Computed values

| compound | symmetry | case | functional | workfunction [eV] |
|---|---|---|---|---|
| hexagonal Mo2Tc2C3 (molybdenum technetium carbide) | P6_3/mmc | (10-11) face | r2SCAN | 4.86 |
| hexagonal KSc2Hf4B10O2 (0001) | P-6m2 | - | r2SCAN | 2.58 |
| Th2HgTe | Fm-3m | (110) surface | r2SCAN+rVV10 | 3.52 |
| rhombohedral Hf16AgC12S8 (0001) | R-3m | - | r2SCAN | 5.11 |
| eta2-CuAl (20-1) | C2/m | - | r2SCAN | 4.25 |
| monoclinic Hf2V2Si3 (hafnium vanadium silicide) | P2_1/c | (20-1) face | r2SCAN | 4.22 |
| tetragonal Sr2CrWO6 (strontium chromium tungsten oxide) | I4/m | (101) face | r2SCAN | 2.89 |
| orthorhombic Rh3SbTe2 (131) | Cmcm | - | r2SCAN+rVV10 | 4.71 |
| beta-zirconium monosilicide (111) | Cmcm | - | r2SCAN | 4.12 |
| orthorhombic PtAlSi (platinum aluminum silicide) | Cmce | (201) face | r2SCAN | 4.85 |
| hexagonal Mo2N3 (molybdenum nitride) | P6_3/mcm | (11-24) face | r2SCAN | 4.99 |
| hexagonal Hf3Ta2Si3N (0001) | P6_3/mcm | - | r2SCAN | 3.68 |
| rhombohedral ordered Hf0.25Ti0.75C (01-18) | R-3m | - | PBEsol | 4.52 |
| rhombohedral Ti5Ta2Si2N10 (0001) | R-3m | - | r2SCAN | 5.61 |
| hexagonal RhTe (rhodium monotelluride) | P6_3/mmc | (10-11) face | r2SCAN+rVV10 | 4.71 |
| orthorhombic Cs-Sr-Au compound CsSr2Au3 (010) | Cmcm | - | r2SCAN | 1.48 |
| orthorhombic CdSi2As3I (010) | Ama2 | - | r2SCAN+rVV10 | 5.15 |
| Sr2La5O3N4 | I4/mmm | (001) surface | r2SCAN+rVV10 | 2.39 |
| Y6Zr3N8F2 | R-3m | (0001) surface | LDA | 3.22 |
| Ca3Lu2Ge5 | Cmcm | (010) surface | r2SCAN | 1.91 |
| orthorhombic Cu2NiGe (copper nickel germanide) | Pmmn | (100) face, spin-unpolarized | r2SCAN | 4.76 |
| half-Heusler MnPtSb (110) | - | - | r2SCAN | 4.60 |
| monoclinic Y2Co2BeSi (yttrium cobalt beryllium silicide) | C2/m | (10-1) face | r2SCAN | 2.48 |
| In3Te2 | R-3m | (01-12) surface | RPBE | 4.14 |
| monoclinic ScHf8TiN12 (scandium hafnium titanium nitride) | C2/m | (10-2) face | r2SCAN | 2.69 |
| cubic NbTcTe (niobium technetium telluride) | F-43m | (110) face | r2SCAN | 3.83 |
| monoclinic La-Tm-Ru compound La2Tm3Ru2 (110) | C2/c | - | PBEsol | 2.71 |
| alpha-WB | I41/amd | (112) surface | r2SCAN | 4.78 |
| tetragonal NaHfTaV2Ge2O (001) | P4/nmm | - | r2SCAN | 1.57 |
| tetragonal Sr3Al10Si2 (strontium aluminum silicide) | I4/mmm | (116) face | r2SCAN | 3.81 |
| tetragonal Rh-Al compound RhAl2 (110) | I4/mmm | - | PBEsol | 4.62 |
| monoclinic AcRh2Si2 (actinium rhodium silicide) | P2_1/c | (100) face | r2SCAN | 4.44 |